Calculated properties

IrGe₄ (P3₁21, no. 152), biaxial ε∥ = -1.5%, (0001) plane by HISS => computed VBM–CBM gap 0.00 eV
Cr₂BiTe₆ (P3̄1m, no. 162) by SevenNet-l3i5 (machine-learned potential) (remark: doubtful: it relaxed to a cell whose proportions differ from the given one's by over 8%; without LO-TO splitting) => highest Γ-point phonon frequency 205 cm^-1